HSEsol run on rhombohedral MgV2ZrO6 [R3, No. 146] finished: calculated gap between filled and empty levels = 2.049 eV, largest spin moment on one atom = 1.657 μB